At the PBEsol level, W substituting for Cu at the Σ5 (310)[001] symmetric tilt grain boundary in θ-CuAl2 (1.1 solute atoms/nm²) (remark: not checked against measurements; may include another fault beside the boundary) shows a segregation energy from the same sort of site in bulk CuAl2 (negative if bound) at the most stable site of -0.05 eV.